Computed values

With HSE06 (partly with r2SCAN force constants) + T-matrix and Boltzmann transport, we obtain for a Sc substitutional on Zn (ScZn) in ZnInGaO4 (R3m, No. 160) (ordered model, q = +1, n_def = 1×10²⁰ cm⁻³, without phonon-carrier scattering) (remark: the same calculation in r2SCAN missed its lab check on dopants that give free carriers; the real, disordered material conducts heat much less well) a mean phonon-defect scattering rate from the mass change alone (1.5 THz) of 0.047 ns⁻¹ and a mean phonon-defect scattering rate from the mass change alone (2 THz) of 0.17 ns⁻¹.